Simulation summary

Q: What does LDA give for V_P^{×} in PdSi3P4 (I-42m, no. 121) (supercell of 32 atoms) (remark: doubtful)?
A: The M_tot per cell is 0.000 Bohr magnetons and the maximum atom-resolved spin moment is 0.000 Bohr magnetons.

Task: estimate the BLYP+D3(BJ) result for N_O in cubic cadmium peroxide (Pa-3, no. 205) (1 out of 16).
Answer: M_tot per cell 1 Bohr magnetons and maximum atom-resolved spin moment 0.436 Bohr magnetons